clean Mo(110) surface, C atom (bonded to H and 2 C, and to Mo of the surface; C-C 1.43 to 1.46 Å, C-surface Mo 2.21 Å; one of 2 alike) of intact adsorbed benzaldehyde, surface coverage 0.89 nm⁻²
functional: r²SCAN on r²SCAN+rVV10 geometries
Bader charge of C (ground state): -0.20 e
Bader charge of C (with the core hole, counting its charge): -1.28 e
adsorbate's gain of Bader electrons with the core hole (which overstates the charge transfer): 0.87